Computed values

Calculations on the (010) surface of BaAuSbTe3 in P21/m (6.7 Å film) with HSEsol yield an electron affinity of 3.53 eV. With hybrid DFT (HSE06), we obtain for the (010) monoclinic BiAuBaSe3 surface in P21/m (6.4 Å film) (remark: doubtful: the cells may differ in a second way, such as a distortion that only some of them made, so their differences needn't come from the stated change) an electron affinity of 3.33 eV. With DFT (LDA), we obtain for the (111) cubic cadmium monoxide surface in Pm-3n (5.4 Å film) an electron affinity of 4.99 eV. With HLE16, we obtain for the (100) orthorhombic ZnHg3CdTe5 surface in Imm2 (9.1 Å film) an electron affinity of 5.16 eV. With N12-SX, we obtain for the Te_{S} defect (next to 3 Zr) in a sheet of Zr3HfS8 (1 in 24) an electron affinity of 4.92 eV. With HISS, we obtain for the (100) orthorhombic ZnHg2O3 surface in Cmc21 (10.5 Å film) an electron affinity of 4.42 eV. Calculations on the (100) tetragonal Cs2SbOF5 surface in I4mm (6.3 Å film) with PBEsol+D3(BJ) yield an electron affinity of 2.07 eV. Calculations on the (100) tetragonal Ag2KPSe4 surface in I-42m (13.7 Å film) with r2SCAN+rVV10 yield an electron affinity of 3.62 eV. Calculations on an ultrathin sheet of monoclinic InSbS2Se in P21/m (1 layer) with HSEsol yield an electron affinity of 4.09 eV. With mTASK, we obtain for the (100) monoclinic Ca4SrS5 surface in C2/m (17.5 Å film) an electron affinity of 0.87 eV. Calculations on the (010) monoclinic BiAs3Se6 surface in P21/m (7.7 Å film) with DFT (PBEsol) yield an electron affinity of 4.62 eV. With r2SCAN+D3(BJ)-ATM, we obtain for the (11-20) surface of In4P3As in P3m1 (8.4 Å film) an electron affinity of 3.77 eV. With DFT (PBEsol), we obtain for the (110) surface of SrGeV2O8 in C2/m (9.2 Å film) an electron affinity of 5.71 eV. With vdW-DF2, we obtain for the (101) tetragonal zinc aluminum selenide surface in I-42m (14.6 Å film) an electron affinity of 4.36 eV. Calculations on the (010) surface of CdZnO2 in Cmc21 (6.3 Å film) with DFT (PBEsol) yield an electron affinity of 5.24 eV. Calculations on the (010) surface of Ga5P3As2 in Cm (5.9 Å film) with hybrid DFT (HSE06) yield an electron affinity of 4.71 eV. Calculations on the (110) cubic AgMgP surface in F-43m (6.4 Å film) with DFT (r2SCAN) yield an electron affinity of 4.07 eV. With r2SCAN+D3(BJ)-ATM, we obtain for the (100) surface of BiPO4 in Cmcm (7.0 Å film) an electron affinity of 1.92 eV. With DFT (r2SCAN), we obtain for the (001) surface of CaMgF4 in C2/c (7.8 Å film) an electron affinity of 0.96 eV. With DFT (r2SCAN), we obtain for the (100) tetragonal In5PAs2Sb2 surface in I-4m2 (6.6 Å film) an electron affinity of 4.41 eV. With HISS+SOC, we obtain for the (010) monoclinic ZnHg3S4 surface in Cm (6.1 Å film) an electron affinity of 4.12 eV. With vdW-DF-cx, we obtain for a (010) thin film of lithium metaplumbate (about 14 Å thick, with Cr for the outermost Pb) an electron affinity of 4.91 eV. Calculations on the (010) monoclinic B3NPAs surface in Cm (8.9 Å film) with optB88-vdW yield an electron affinity of 4.35 eV. With DFT (PBEsol), we obtain for the (110) surface of MgZnTe2 in I-42d (15.5 Å film) an electron affinity of 3.47 eV. With DFT (r2SCAN), we obtain for the (110) cubic KRbCl2 surface in Fm-3m (10.8 Å film) an electron affinity of 0.73 eV. Calculations on the (001) surface of Sc2MoO6 in P42/mnm (18.5 Å film) with hybrid DFT (HSE06) yield an electron affinity of 2.07 eV. Calculations on the (010) monoclinic Al2InN3 surface in Cc (4.9 Å film) with hybrid DFT (HSE06) yield an electron affinity of 3.51 eV. With DFT (r2SCAN), we obtain for the (110) surface of TiVO4 in Pmc21 (10.4 Å film) an electron affinity of 5.41 eV. With hybrid DFT (HSE06), we obtain for the (110) tetragonal PbCa4Te5 surface in I4/mmm (9.5 Å film) an electron affinity of 3.02 eV. With DFT (PBEsol), we obtain for the (100) tetragonal BiMgCs surface in P4/nmm (5.0 Å film) an electron affinity of 1.73 eV. With hybrid DFT (HSE06), we obtain for the (010) orthorhombic TaYN2O surface in Pmc21 (12.2 Å film) an electron affinity of 2.52 eV. With r2SCAN+D3(BJ)-ATM, we obtain for the (100) surface of KCuO2 in Cmcm (4.5 Å film) an electron affinity of 2.10 eV.